formula  case  functional  remark  result
activated complex through which YCl3 and SiH2I2 exchange ligands in the gas phase to form YCl2I and SiH2ClI  singlet path  ωB97X-D3(BJ)  -  unsigned imaginary frequency νi 136 cm-1; Hirshfeld fragment charge (first reactant) -0.06 e
amorphous Ga-Zn mixed oxide with a molar Ga-to-Zn ratio of 5:1  Ga atom (bonded to 4 O; 2.35 Å from the defect) at an O vacancy holding two H (charge +2; as one H on metal and a hydroxyl; the missing O was bonded to 3 Ga; nearest metals Ga at 1.8 Å, Ga at 1.8 Å, Ga at 2.5 Å, Ga at 3.3 Å and Ga at 3.4 Å)  r2SCAN  such values missed their lab check; a learned potential made the glass  quadrupole interaction constant C_Q of the ⁷¹Ga nucleus 19.4 MHz; ηQ 0.49
2×1-reconstructed (100) face of silicon with one hydrogen atom chemisorbed on every dimer atom  band of the Si-H stretch of SiH bonded to three Si (the lower in wavenumber of 2 such; one mode per cell) at the reacting site after the step Si-H* + Mo(NtBu)2(NMe2)2 → Si-Mo(NtBu)2(NMe2)* + HNMe2, 1.2 nm² cell  r2SCAN+rVV10  the product may have lower forms  harmonic vibrational wavenumber ν̃ 2139 cm-1; Morse-estimated fundamental ν01 2057 cm-1; harmonic wavenumber with deuterium substituted for hydrogen 1538 cm-1
amorphous In-Ga-Zn oxide (In:Ga:Zn = 2:1:2)  In atom (bonded to 6 O; 3.75 Å from the defect) at an O vacancy (charge +2; the missing O was bonded to 2 In and 1 Ga; nearest metals Ga at 2.0 Å, In at 2.2 Å, In at 2.5 Å, Ga at 3.3 Å and Zn at 3.6 Å)  r2SCAN  not checked against measurements; a learned potential made the glass; includes a lasting rearrangement of the glass; without the cell's charged background, about 0.2 eV higher per unit of positive charge; with the core hole its sign may differ  initial-state In 1s core-level binding energy shift relative to the In average in the defect-free film 0.00 eV; initial-state chemical shift of the In 1s XPS binding energy from the same atom's defect-free value 0.16 eV
(2×1) Ge(100) with Cl on every dimer atom, one each  etch step (*Ge)2(*GeCl)GeCl + F(g) → (*Ge)2GeClF + *GeCl• (F• breaking the Ge-Ge dimer bond), 1.28 nm² cell  HSE06-D3(BJ)//r2SCAN+rVV10  not checked against measurements  product energy with respect to the separated reactants -2.79 eV; energy of reaction at the most stable site found, referenced to the separated reactants -3.05 eV
180° polarization domain wall on the (010) plane of orthorhombic Hf0.5Zr0.5O2 (space group No. 29, Pca2_1)  with the tetragonal pattern kept and the polar layers shifted by half a cell, cations ordered in planes that alternate along a  LDA on r2SCAN+rVV10 geometries  not checked against measurements  domain wall formation energy (DWE) 344.2 mJ/m²; rigid-wall hopping barrier for one step, O staying in its cation tetrahedron 95.9 mJ/m²
diamond (carbon)  Os_C defect, charge 0, atom: C with 3 C at 1.51 Å and 1 Os at 1.83 Å, 1.8 Å from the defect  PBEsol ΔSCF on r2SCAN geometries  such values missed their lab check; one k-point can split like atoms by about 0.3 eV  C 1s core-level shift relative to the perfect crystal -1.07 eV
gas-phase protolysis Ru(CH3)Cp(CO)2 + N2H4 → Ru(NH2NH)(CH3)(CO)2 + CpH  -  r2SCAN-D4//ωB97X-D3(BJ)  the same calculation in ωB97M-V missed its lab check on activation energies; the saddle lies below the separated products  ΔH‡ (298 K, singlet path, vs. separated reactants) 63.6 kJ/mol